formula; symmetry; method; result
Nb4AuGeC2; P-6m2; r²SCAN; "spectral position of the reflectivity minimum 540 nm; dip reflectivity R_dip 47 %"
Ni5Pt2Zn2; P-1; r²SCAN; "total DOS at the Fermi energy calculated with SOC 0.80 per eV per atom; cohesive energy with SOC 4.19 eV/atom"
Ba2Pd5Sb; I4mm; r²SCAN; "ε′(633 nm) 1.8; imaginary part of the relative permittivity at 633 nm 17"
BaPdZn3; Pm-3m; r²SCAN; V/N 23.4 Å3/atom
Cs6Br2ClF3; C2/m; r2SCAN+rVV10; enthalpy of formation -2.48 eV/atom
GdAgTl; P-6m2; r²SCAN; "mean Gd Bader volume 19.8 Å^3; mean Ag Bader volume 24.1 Å^3; mean Tl Bader volume 28.5 Å^3"
Bi2MnFeO6; P1; r2SCAN+U; "C24 -24.3 GPa; C25 2.6 GPa; C26 12.2 GPa; C34 -24.2 GPa; C35 0.3 GPa; C36 8.4 GPa"
NbFeAs; F-43m; r²SCAN; "shortest Fe–As bond length 2.45 Å; shortest Nb–Fe bond length 2.45 Å"
Hf2NbZn6; P6/mmm; r²SCAN; "ε′(633 nm) 3.6; imaginary part of the relative permittivity at 633 nm 17"
Tl3NpO6; Fm-3m; r²SCAN; "me* (DOS) 26 m_0; effective density of states in the conduction band at 300 K 3.3e+21 per cm³; energy separation between the two lowest conduction bands 0.75 eV; hole mass 0.60 m_0; mdh* 1.7 m_0; effective density of states in the valence band at 300 K 5.5e+19 per cm³"
Ba2AuP; R-3m; r2SCAN+SOC; Eg (r2SCAN+SOC) 0.75 eV
Sr2IrInC; P4/mmm; r²SCAN; "Ir 5d orbital occupancy per atom 7.9; occupied Ir 5d band center relative to the Fermi level -2.60 eV; In 5s orbital occupancy per atom 1.6; occupied In 5s band center relative to the Fermi level -5.43 eV; In 5p orbital occupancy per atom 2.5; occupied In 5p band center relative to the Fermi level -1.39 eV"
FrMn5Se8; C2/m; r²SCAN; "ωp 1.49 eV; vF,rms 1.94 ×10⁵ m/s; resistivity–mean free path product (ρλ) 50.2 ×10⁻¹⁶ Ω m²; minimum unscreened plasma frequency 1.18 eV; highest plasma frequency ωp in any direction 1.88 eV; product of bulk resistivity and mean free path (ρ0λ) along the optimal axis 38.4 ×10⁻¹⁶ Ω m²"
Sr4BiAs2; I-42d; r2SCAN+rVV10; "Bi 6s orbital occupancy per atom 1.8; occupied Bi 6s band center relative to the Fermi level -9.72 eV; Bi 6p orbital occupancy per atom 4.7; occupied Bi 6p band center relative to the Fermi level -0.99 eV; As 4s orbital occupancy per atom 1.8; occupied As 4s band center relative to the Fermi level -9.13 eV"
MgPd3Ag2; Cmmm; r²SCAN; electronic DOS at the Fermi energy 0.20 per eV per atom
Mn5Fe5Si6; Amm2; r²SCAN; "mean net atomic charge of Mn from Bader analysis 0.49 e; mean net atomic charge of Fe from Bader analysis -0.04 e; mean net atomic charge of Si from Bader analysis -0.37 e"
RbMo6Se7; R-3; r²SCAN; "optical absorption per unit volume of a small spherical particle in water between 400 and 700 nm 7.9 μm²/μm³; optical absorption per unit volume of a small spherical particle in water between 700 and 1350 nm 3.0 μm²/μm³"
La4IrGe3; Pmm2; r²SCAN; electronic DOS at the Fermi energy 0.76 per eV per atom
MgVRh; P4/nmm; r²SCAN; "V 3d orbital occupancy per atom 3.9; occupied V 3d band center relative to the Fermi level -2.40 eV; Rh 4d orbital occupancy per atom 8.5; occupied Rh 4d band center relative to the Fermi level -3.39 eV"
Y4AlTeSe2; P2/m; r2SCAN+rVV10; enthalpy of formation -1.50 eV/atom
Sc5Ga4Al; P4/mmm; r²SCAN; "shear modulus of elasticity 36.7 GPa; elastic modulus 95.8 GPa; Poisson ratio 0.31; mass density 4.71 g/cc; bulk modulus of elasticity 82.8 GPa; A^U 6.9"
NaY(CN2)2; Pbcn; r²SCAN; CBM effective mass 1.70 m_0
MgVPd4; P4/mmm; r²SCAN; "mean net atomic charge of Mg from Bader analysis 1.57 e; mean net atomic charge of V from Bader analysis 1.10 e; mean net atomic charge of Pd from Bader analysis -0.67 e"
LaAc2ThBi4; P2/m; r2SCAN+rVV10; "colour parameter L* 68; CIELAB a* 1; CIE b* -3; C* 3"
KNa2SbCl6; R3; r2SCAN+rVV10; bulk modulus B 21 GPa
CrFeAl2; Fm-3m; r²SCAN; magnetic moment per atom 0.82 Bohr magnetons per atom
Nb2Pt9Ga; P4/mmm; r²SCAN; "shortest Nb–Pt bond length 2.74 Å; shortest Pt–Ga bond length 2.79 Å; minimum Pt–Pt interatomic distance 2.79 Å"
Mo2Fe3Ge; R-3m; r²SCAN; "colour parameter L* 80; CIELAB a* 0.00; CIE b* 1; C* 1"
RbBiMnF6; P312; r2SCAN+U; "energy above the convex hull 90 meV/atom; mass density 4.30 g/cc; DFT+SOC formation energy -2.707 eV/atom"
Ca2Zn2Si3; Cmcm; r²SCAN; average interband contribution to Im(ε) in the 800–2500 nm range 20
La2Pd3Al5; Ibam; r²SCAN; enthalpy of formation -0.82 eV/atom
RbWSbO6; Ima2; r²SCAN; "energy above the convex hull 0.0 meV/atom; cohesive energy of the solid 5.23 eV/atom; mass density 5.93 g/cc; DFT+SOC formation energy -2.075 eV/atom"